Relaxed structures from a DFT study of an ordered monolayer of the thiol C18H38S (R-SH → RS* + ½ H2, R = octadecyl) on bare Nb(110)

They can include metastable forms, forms that only their symmetry keeps from distorting, and reference structures, such as a clean host or a free molecule. Many lattices were held, and may come from another functional. Learned potentials proposed many of the starting structures, and made any amorphous part.

A slab (36 C, 74 H, 28 Nb and 2 S atoms), relaxed in rev-vdW-DF2 with the first 14 atoms held:
140
Lattice="0 8.0686 0 -6.6563 2.6895 0 0 0 48" pbc="T T F"
Nb -1.902 1.345 1
Nb -5.705 4.034 1
Nb -2.853 4.034 1
Nb 0 4.034 1
Nb -3.804 6.724 1
Nb -0.951 6.724 1
Nb -4.755 9.413 1
Nb 0 0 3.329
Nb -3.804 2.689 3.329
Nb -0.951 2.689 3.329
Nb -4.755 5.379 3.329
Nb -1.902 5.379 3.329
Nb -5.705 8.069 3.329
Nb -2.853 8.069 3.329
Nb -1.933 1.317 5.59
Nb -5.69 4.059 5.611
Nb -4.751 9.435 5.623
Nb -2.847 4.046 5.654
Nb -6.653 6.733 5.673
Nb -3.803 6.728 5.707
Nb -0.952 6.705 5.702
Nb -1.089 2.551 7.835
Nb -6.556 2.74 7.894
Nb -3.823 2.751 7.913
Nb -4.755 5.416 7.96
Nb -2.917 8.12 7.99
Nb -5.606 8.195 7.985
Nb -1.9 5.287 8.092
S -0.002 3.883 9.53
S -1.313 7.152 9.66
H -5.604 8.869 11.026
H -5.428 2.542 11.099
H -4.954 4.888 11.23
C -6.633 6.224 11.36
H -4.516 6.582 11.436
C -0.787 7.23 11.445
H -0.724 2.738 11.511
C -5.937 9.761 11.593
C -5.234 5.811 11.777
H -1.148 8.204 11.817
H -0.321 4.448 11.871
H -1.341 6.429 11.961
H -3.792 8.348 12.642
H -3.386 1.996 12.665
C -5.481 9.638 13.049
H -3.41 4.224 13.1
H -2.951 5.926 13.153
C -3.994 9.294 13.18
C -5.069 5.597 13.283
H -5.696 2.508 13.594
H -5.779 4.826 13.641
C -3.634 5.183 13.607
H -6.074 8.851 13.558
H -5.323 6.527 13.827
H -1.427 1.377 14.282
H -1.935 7.753 14.318
C -3.547 9.165 14.637
H -1.679 3.66 14.829
H -1.184 5.355 14.792
C -2.09 8.732 14.811
C -3.303 5.065 15.092
H -3.708 2.06 15.159
H -4.202 8.434 15.153
C -1.851 4.641 15.315
H -3.984 4.338 15.576
H -3.489 6.035 15.593
H -6.197 3.496 15.935
H -0.075 7.192 15.987
C -1.665 8.635 16.278
H -5.976 7.501 16.429
C -0.218 0.11 16.47
H -6.5 5.815 16.488
H -1.81 1.548 16.768
C -1.439 4.56 16.783
H -2.341 7.933 16.806
C -6.645 6.802 16.97
H -2.111 3.86 17.317
H -1.588 5.546 17.264
H -4.327 2.945 17.588
H -4.867 9.333 17.646
C -6.451 2.714 17.936
C -5.005 2.253 18.126
H -4.63 5.278 18.139
H -4.095 6.961 18.081
H -6.59 3.701 18.419
C -6.217 6.722 18.434
H -0.473 7.399 18.473
C -4.77 6.266 18.62
H -6.357 7.71 18.914
H -0.235 3.339 18.974
H -2.454 2.402 19.245
H -2.994 8.79 19.302
C -4.579 2.171 19.592
H -2.221 6.415 19.743
C -3.133 1.71 19.783
H -2.762 4.734 19.797
H -4.717 3.16 20.071
C -4.345 6.183 20.085
H -5.256 9.548 20.132
C -2.901 5.722 20.278
H -5.025 5.492 20.622
H -4.484 7.171 20.566
H -0.586 1.863 20.911
H -1.124 8.25 20.964
C -2.711 1.628 21.25
C -1.266 1.169 21.445
H -0.359 5.871 21.415
H -0.898 4.189 21.465
H -2.852 2.616 21.729
C -2.484 5.637 21.746
H -3.39 9.004 21.786
C -1.041 5.176 21.947
H -2.627 6.624 22.226
H -3.167 4.945 22.277
H -5.377 4.012 22.582
H -5.914 10.399 22.623
C -0.847 1.084 22.913
C -6.058 3.314 23.109
H -5.676 6.357 23.124
H -5.16 8.045 23.096
H -0.988 2.071 23.394
C -0.627 5.089 23.416
H -1.525 8.458 23.447
C -5.835 7.336 23.617
H -1.3 4.386 23.945
H -0.782 6.073 23.9
H -4.025 1.781 24.304
H -3.496 3.475 24.283
C -5.643 3.221 24.578
C -4.195 2.769 24.762
H -3.776 5.834 24.801
H -3.283 7.541 24.812
H -5.791 4.204 25.061
C -5.425 7.236 25.087
H -6.322 10.59 25.102
C -3.969 6.811 25.273
H -6.093 6.518 25.599
H -5.595 8.21 25.58
H -3.92 2.698 25.826
H -3.701 6.729 26.338
